hexagonal AlCoSm₃S₇ (No. 173) | r2SCAN | effective mass of electrons 8.90 m₀